Computed values

| compound | space group | system | method | remark | result |
|---|---|---|---|---|---|
| SrHg2Sn2 | C2/m | r2SCAN structure, axes b < c < a | r²SCAN + SOC + Boltzmann transport with a constant mean free path | not checked against measurements | transverse orbital magnetoresistance Δρ/ρ (averaged over three axes, with field times mean free path at 100 T nm) 3.1 %; transverse orbital magnetoresistance Δρ/ρ (averaged over three axes, with field times mean free path at 1000 T nm) 93 %; longitudinal orbital magnetoresistance Δρ/ρ (averaged over three axes, with field times mean free path at 100 T nm) 1.3 %; longitudinal orbital magnetoresistance Δρ/ρ (averaged over three axes, with field times mean free path at 1000 T nm) 26 % |
| WOI(ads) → WO(ads) + I(ads) on the W(110) surface | - | - | harmonic transition-state theory on optB88-vdW//rev-vdW-DF2 | the same calculation in rev-vdW-DF2 missed its lab check on barriers | log10 of the forward rate constant in s⁻¹ (200 °C) 9.2; log10 of the forward rate constant in s⁻¹ (300 °C) 9.8; log10 of the forward rate constant in s⁻¹ (400 °C) 10.2; log10 of the backward rate constant in s⁻¹ (300 °C, per site at unit coverages) 12.9 |
| Ca-substituted perovskite SrTiO3 (4 Ca on Sr sites per 8 formula units) | - | one quasi-random cell, (001) film clamped to the lattice of SrVO3, space group Pm, pseudocubic axes a ≤ b | PBEsol | not checked against measurements; for one orientation of the dopants | lattice constant a 3.811 Å; lattice constant b 3.811 Å; lattice constant c 3.908 Å; volume per formula unit 56.74 Å³ |
| Li3Au | Fm-3m | r2SCAN structure | LAK + Boltzmann transport with a constant mean free path | not checked against measurements; the lattice has imaginary phonons at 295 K in one or more functionals | transverse orbital magnetoresistance Δρ/ρ (averaged over three axes, with field times mean free path at 100 T nm) 0.65 %; transverse orbital magnetoresistance Δρ/ρ (averaged over three axes, with field times mean free path at 1000 T nm) 20 %; longitudinal orbital magnetoresistance Δρ/ρ (averaged over three axes, with field times mean free path at 100 T nm) 0.19 %; longitudinal orbital magnetoresistance Δρ/ρ (averaged over three axes, with field times mean free path at 1000 T nm) 9.7 % |
| aqueous [Zr(CH4N2O)(OH)4(H2O)] | - | distorted octahedral, singlet, ligand bound by 1 carbonyl O; ligand, in any protonation state: urea | B3LYP-D4/C-PCM with no outer waters | - | highest harmonic wavenumber 3848 cm-1 |
| one Ca atom on free-standing pristine monolayer InSe | - | - | rev-vdW-DF2 on r²SCAN+rVV10 geometries | the same calculation in r2SCAN+rVV10 missed its lab check; may not be converged | energy relative to the free atom (at the transition state for passing through) -0.86 eV |
| InGaZnO4 | P2/m | vacancy of O next to interstitial H, Ga and Zn ordered in rows, charge +1, on the O site with 2 Ga at 1.88 to 2.15 Å and 2 Zn at 1.97 Å, atom: Ga with 1 H at 1.77 Å and 4 O at 1.89 to 2.09 Å, 1.8 Å from the defect | PBEsol ΔSCF on r²SCAN geometries | such values missed their lab check, which had only other elements | core-level Ga 2p binding-energy shift (relative to the perfect crystal) 0.53 eV |
| α-cristobalite SiO2(101) with 4.9 single silanols per nm² | - | Ga atom (bonded to 3 C, and to O of the surface) of intact adsorbed GaMe3, coverage 0.61 per nm² | r²SCAN on r²SCAN+rVV10 geometries | - | Bader charge of Ga (ground state) 1.32 e; Bader charge of Ga (with the core hole, counting its charge) 1.60 e; adsorbate's gain of Bader electrons with the core hole (which overstates the charge transfer) 0.10 |
| H-terminated Ge(100)-(2×1) with one H per dimer atom | - | reaction Ge-H* + MoO2Cl2 → Ge-Cl* + MoHO2Cl (ligand's swap with surface hydrogen), 1.28 nm² cell | HSE06-D3(BJ)//r²SCAN+rVV10 | not checked against measurements | adsorption energy before reaction (negative if bound) -0.67 eV; reaction energy (from the separated reactants to the separated products) 0.54 eV; reaction energy (from the separated reactants to the adsorbed products, before desorption) -0.13 eV; desorption energy of the gaseous product 0.67 eV |
| reaction Ir(CH2CHCH2)2* + H* → Ir(CH2CHCH2)* + CH3CHCH2* on the Ir(211) surface | - | - | r²SCAN+rVV10//rev-vdW-DF2 | this method puts whole depositions too far uphill | reaction energy (each species adsorbed separately) 0.20 eV |
| CH3I adsorbate on the Si termination of TiSi(210) (axis convention b < c < a) | - | - | detailed balance with unit sticking on r²SCAN+rVV10//rev-vdW-DF2 | the same calculation in rev-vdW-DF2 missed its lab check on binding energies | log10 of the desorption rate constant in s⁻¹ (200 °C) 5.7; log10 of the desorption rate constant in s⁻¹ (300 °C) 7.2; log10 of the desorption rate constant in s⁻¹ (400 °C) 8.3 |
| aq. reaction forming SiF(OH)3 plus Zr(OH)4 from HF plus Zr(OH)3(OSi(OH)3) | - | undissociated molecules at 1 mol/L in pure water, no explicit solvent | ωB97M-V/SMD//B3LYP-D4 | checked against only a few measurements; the continuum hydrates HF too weakly | Gibbs energy of reaction at 25 °C -21.4 kJ/mol; electronic energy of reaction -6.9 kJ/mol |
| gas-phase reaction SiH2Br2 + NH3 → SiH2Br(NH2) + HBr | - | - | ωB97M-V//PBE0-D3(BJ) in PySCF | not checked against measurements; the barrier from the reactants' complex may be much higher | activation enthalpy at 298 K (one step, from separated reactants) 21.4 kJ/mol |
| bare Ta(110) | - | O atom (in CO; bonded to C, and to 3 Ta of the surface) of the adsorbed product of the step Ru(dmbd)(CO)3 → Ru(dmbd)(CO)2* + CO* (dmbd = 2,3-dimethylbutadiene), coverage 0.81 per nm² | r²SCAN on r²SCAN+rVV10 geometries | the product may have lower forms | Bader charge of O (ground state) -1.24 e; Bader charge of O (with the core hole, counting its charge) -0.80 e; adsorbate's gain of Bader electrons with the core hole (which overstates the charge transfer) 0.75 |
| amorphous mixed oxide of indium, gallium and zinc in the atomic proportions 1:1:4 | - | O atom (bonded to 1 In, 1 Ga and 1 Zn; 3.12 Å from the defect) at an O vacancy holding one H (charge +1; as H on metal; the missing O was bonded to 1 In and 3 Zn; nearest metals Zn at 1.9 Å, Zn at 1.9 Å, Zn at 1.9 Å, In at 2.4 Å and Zn at 3.4 Å) | r2SCAN | such values missed their lab check; a learned potential made the glass | quadrupole coupling C_Q of ¹⁷O 5.18 MHz; field-gradient asymmetry η 0.38 |
| beta-Si3N4 | P63/m | C on Si's site next to Ti on Si's site, charge +1, C1 symmetry | r2SCAN | - | mean distance from C to 3 N neighbours (for the defect's C) 1.379 Å; net spin moment 1 μB |
| Σ3 (111)[1-10] symmetric tilt grain boundary in CsCl-type IrAl | - | - | LAK + Landauer transport | the same calculation in r2SCAN missed its lab check on pure metals' clean boundaries; may not be converged | specific resistance 11.1 fΩ m²; mean electron reflection probability 75.8 %; Landauer conductance per area 0.06849 ×10¹⁵ S/m² |
| InP | F-43m | in compression along [111], other stresses relaxed | PBEsol | not checked against measurements | ideal compressive strength (first peak of the true stress) 15.4 GPa; engineering compressive strain at the peak stress 21.1 % |
| monoclinic HfO2 | P21/c | interstitial Au, net spin 0 μB at charge +1 and 1 μB at charge 0 | r2SCAN | one charge is never the lowest (negative U); from an extrapolated curve; such barriers missed their lab check, and real ones can be far lower | classical capture barrier from the configuration-coordinate curves (electron capture at charge +1) 0.02 eV |
| MoO2(CH3)Br_ads on molybdenum (111) | - | - | RPBE//rev-vdW-DF2 | the same calculation in rev-vdW-DF2 missed its lab check | formation energy (against Mo(s), HBr(g), CH4(g), H2O(g) and H2(g)) -3.23 eV |
| clean (111) surface of aluminum | - | surface Al atom (bonded to 9 Al, and to Zn of the adsorbate; 0.1 Å above the adsorbate-free surface's top heavy atom; one of 2 alike) beside intact adsorbed ZnEt2, coverage 0.91 per nm² | r²SCAN+rVV10 | at best metastable, as a reacted form is lower | shortest bond length Al-Al 2.79 Å; longest bond length Al-Al 2.92 Å; bond length Al-Zn (to the adsorbate) 2.58 Å |
| cubic BAs | F-43m | - | r2SCAN | - | on-site force constant of B (in any direction) 16.8 eV/Å² |
| dissociation of adsorbed CHNH into HCN* and H* on Al-terminated Al3Ti(110) | - | - | harmonic transition-state theory on rev-vdW-DF2 | this method missed its lab check on barriers | log10 of the forward rate constant in s⁻¹ (200 °C) 4.5; log10 of the forward rate constant in s⁻¹ (300 °C) 6.1; log10 of the forward rate constant in s⁻¹ (400 °C) 7.2; log10 of the backward rate constant in s⁻¹ (300 °C, per site at unit coverages) 4.3 |
| amorphous In-Zn-O with In:Zn = 5:1 | - | O atom (bonded to 3 In and 1 Zn at 2.03 to 2.21 Å), defect-free, quenched sample 1 | r²SCAN with semicore states | such values missed their lab check; a learned potential made the glass; the sign means little, as η is near 1 | quadrupole coupling C_Q of ¹⁷O 2.05 MHz |
| gaseous BiF3 | - | name: bismuth trifluoride | ωB97M-V//ωB97X-D3(BJ) | not checked against measurements | vertical ionization energy 12.65 eV; adiabatic ionization energy 12.48 eV; vertical electron affinity 0.70 eV; adiabatic electron affinity 1.56 eV; anion vertical detachment energy 3.42 eV |
| amorphous Al2O3 surface bearing 7.2 OH groups per nm² | - | MoO2Cl2 adsorbed on a full inhibitor layer of pivalic acid (bound by tBuCOOH + OH* → C5H9O2* + H2O; 3.6 per nm²), 1.11 nm² cell | r²SCAN+rVV10 | one patch of a glass that a learned potential made; the slab has a lower form | shortest distance from the molecule's Cl to an inhibitor's H 2.95 Å; height of the precursor's Mo above the undisturbed layer's top heavy atom 2.7 Å; net Bader charge of the adsorbed molecule -0.01 e |
| CoCp2 adsorbed on Si(111), with one H on each top Si atom | - | coverage 0.87 per nm², intact | rev-vdW-DF2//r²SCAN+rVV10 | not checked against measurements; the gap nearly closes, so it's sensitive to the cell and method | adsorption energy (negative if bound) -0.46 eV |
| amorphous In-Zn-O with In:Zn = 2:1 | - | In atom (with a share of the trapped electrons; neighbours O at 2.16, 2.17 and 2.20 Å; nearest metal In at 3.33 Å; 1.71 Å from the defect) at an O vacancy (charge 0; the missing O was bonded to 3 In; nearest metals In at 1.7 Å, In at 1.8 Å, In at 2.8 Å, In at 3.3 Å and In at 3.7 Å) | HSE06 on r²SCAN geometries | such values missed their lab check, which had only other elements; a learned potential made the glass | quadrupole coupling C_Q of ¹¹⁵In -162 MHz; field-gradient asymmetry η 0.61 |
| 1 ML H(fcc)/Ru(0001) | - | Al atom (bonded to 3 Cl, and to Ru of the surface) of intact adsorbed AlCl3, coverage 0.99 per nm² | r²SCAN ΔSCF on r²SCAN+rVV10 geometries | its lab check passed, but had no case like this; its calibration, in a metal, may not carry over | core-level Al 2p3/2 binding energy (from the Fermi level, calibrated to one measured line) 73.67 eV |
| wurtzite BeO | P6_3mc | substitutional As impurity at the Be site | r²SCAN with HSE06 band edges | the host's gap may be too narrow | transition level above valence band (+1/0) 5.31 eV; transition level below conduction band (+1/0) 4.26 eV; transition level above valence band (0/-1) 6.12 eV; transition level below conduction band (0/-1) 3.44 eV |
| antipolar orthorhombic (Pbca) ZrO2 with Y on 6.25% of the cation sites and compensating vacancies on 1.56% of the O sites, with the dopants filling adjacent cation planes in turn, normal to the polar phase's b axis | - | stress-free, Zr30Y2O63 cell | r²SCAN+rVV10 | - | mean Bader charge of Y 2.24 e; mean Bader charge of Zr 2.69 e; mean Bader charge of O -1.35 e |
| O interstitial in an amorphous In-Zn mixed oxide (In:Zn = 1:2 by moles of metal) | - | at a site where it rests at charge 0 as a peroxide ion, with O bonded to Zn at 1.97 Å, Zn at 2.08 Å, and O bonded to In at 2.13 Å, In at 2.23 Å, Zn at 2.42 Å | HSE06 | a learned potential made the glass; not checked against measurements, and a related check on crystals missed; a single hole may be bound too weakly; one site in one model | transition level below conduction band (0/-1) 0.20 eV; transition level below conduction band (-1/-2) 0.59 eV; transition level above valence band (0/-1) 1.86 eV; transition level above valence band (-1/-2) 1.47 eV |